Calculated properties

PET-MAD-S 1.6 (machine-learned potential) predicts that the (100) surface of Pt5Rh5Nb2 (C2/m, No. 12) (15.6 Å film) has a surface energy σ of 2.3 J/m². MACE-MPA-0 (machine-learned potential) predicts that the (100) surface of Rh3Cr (I4/mmm, No. 139) (3.7 Å film) has a surface energy σ of 2.2 J/m². BEEF-vdW predicts that the (100) surface of AuYMg2 (Cmcm, No. 63) (10.9 Å film) (remark: doubtful: it includes the strain energy of another functional's geometry) has a surface energy σ of 1.0 J/m². PBEsol predicts that the (111) surface of PdRb2F6 (Fm-3m, No. 225) (9.9 Å film) has a surface energy σ of 0.1 J/m². r2SCAN predicts that the (11-20) surface of InSc2S (R3m, No. 160) (8.8 Å film) has a surface energy σ of 1.1 J/m². optB88-vdW gives the (110) surface of Zr3TiRh4 (P4/mmm) (11.0 Å film) (remark: doubtful: it includes the strain energy of another functional's geometry) a surface energy σ of 1.7 J/m². r2SCAN gives the (010) surface of InCaBr3 (Cmcm, No. 63) (13.8 Å film) a surface energy σ of 0.1 J/m². LDA gives the (010) surface of GaAlTe3 (Cc) (6.3 Å film) (remark: doubtful: it includes the strain energy of another functional's geometry) a surface energy σ of 0.5 J/m². PET-MAD-S 1.6 (machine-learned potential) gives the (010) surface of SnPb3S4 (P2_1/m, No. 11) (4.1 Å film) a surface energy σ of 0.2 J/m². LDA gives the (100) surface of Ni3Si (I4/mmm) (7.0 Å film) (remark: doubtful: it includes the strain energy of another functional's geometry) a surface energy σ of 2.8 J/m². MACE-MPA-0 (machine-learned potential) gives the (10-10) surface of LiGaPb2O6 (P-31m) (4.7 Å film) a surface energy σ of 1.2 J/m². optB88-vdW gives the (110) surface of Ag3Au2Pd2 (C2/m, No. 12) (11.0 Å film) (remark: doubtful: it includes the strain energy of another functional's geometry) a surface energy σ of 1.5 J/m². vdW-DF-cx gives the (100) surface of Ni6Pd2Fe (C2/m, No. 12) (10.2 Å film) (remark: doubtful: it includes the strain energy of another functional's geometry) a surface energy σ of 3.2 J/m². HSE06 gives the (101) surface of BaMn2Bi2 (I4/mmm) (4.3 Å film) (remark: not the ground state; doubtful: it includes the strain energy of another functional's geometry) a surface energy σ of 0.5 J/m². PBEsol predicts that the (010) surface of CrAgSrTe3 (P2_1/m, No. 11) (6.3 Å film) has a surface energy σ of 0.7 J/m². optB88-vdW gives the (111) surface of Rh3Ir (Pm-3m, No. 221) (8.8 Å film) (remark: doubtful: it includes the strain energy of another functional's geometry) a surface energy σ of 2.4 J/m². vdW-DF-cx predicts that the (10-10) surface of AlGa5N3As3 (P31m, No. 157) (10.7 Å film) (remark: doubtful: it includes the strain energy of another functional's geometry) has a surface energy σ of 0.0 J/m². PBEsol gives the (101) surface of Bi2AuCa (P4/nmm, No. 129) (12.6 Å film) a surface energy σ of 0.6 J/m². HSE06 gives the (001) surface of AlPtSc (Pnma, No. 62) (7.5 Å film) (remark: doubtful: it includes the strain energy of another functional's geometry) a surface energy σ of 1.7 J/m². HSE06 gives the (010) surface of β-CdUO4 (10.6 Å film) a surface energy σ of 0.4 J/m². rev-vdW-DF2 gives the (010) surface of Al2IrHf (Cmcm, No. 63) (19.1 Å film) (remark: doubtful: it includes the strain energy of another functional's geometry) a surface energy σ of 2.1 J/m². r2SCAN+rVV10 gives the (010) surface of ZnCdMg2O4 (Cm, No. 8) (6.7 Å film) (remark: doubtful: it includes the strain energy of another functional's geometry) a surface energy σ of 1.3 J/m². PET-OMat-S (machine-learned potential) predicts that the (001) surface of Pt5NiCu6 (Immm) (5.7 Å film) has a surface energy σ of 1.7 J/m². HSE06 gives the (11-20) surface of InScTe2 (R-3m, No. 166) (10.4 Å film) (remark: doubtful: it includes the strain energy of another functional's geometry) a surface energy σ of 0.4 J/m².